First-principles data

Calculations on B on Si's site next to interstitial Co in diamond cubic Si (Fd-3m) (charge 0, C3v symmetry, local vibrational mode: the highest of 2, mainly a stretch of Si-B) with r²SCAN yield a harmonic wavenumber of 652 cm-1, a harmonic wavenumber (64-site cell, one k-point) of 654 cm-1, a harmonic wavenumber (¹⁰B in place of ¹¹B at the defect's B) of 679 cm-1 and a harmonic wavenumber (³⁰Si in place of ²⁸Si at a Si 2.09 Å from the defect's B) of 650 cm-1. With HSE06 at r2SCAN's lattice, we obtain for P on Si's site next to P on Si's site in Si2N2O (Cmc21) (charge -2, C1 symmetry, local vibrational mode: the highest of 2, mainly a stretch of N-P) (remark: its lab check passed, but had no case like this) a harmonic wavenumber of 1341 cm-1. With rev-vdW-DF2, we obtain for the band of the symmetric Si-C stretch of CH3 bonded to Si (one mode per cell) at the reacting site after the step SiMe3(NMe2) → SiMe3* + NMe2* on bare hexagonal-structure La₂O₃(0001) slab (lateral cell size 1.2 nm²) (remark: such values missed their lab check in r2SCAN+rVV10; the product may have lower forms) a harmonic wavenumber of 595 cm-1. With r2SCAN+rVV10, we obtain for the band of the bend of OH bonded to Si (mixed with the Si-O stretch of OH bonded to Si; motion of the slab's own bonds; the 2nd highest in wavenumber of 3 such; one mode per cell) at the reacting site before the step Hf-O-H* + TiCl4 → Hf-O-TiCl3* + HCl (earlier: HfCl4 binds at O-H and loses Cl as HCl, then H2O replaces the grafted group's Cl with OH, releasing HCl (three times)) on α-cristobalite SiO₂(101) surface with 4.9 single silanol groups per nm² (lateral cell size 1.6 nm²) (remark: such values missed their lab check in r2SCAN+rVV10) a harmonic wavenumber of 987 cm-1.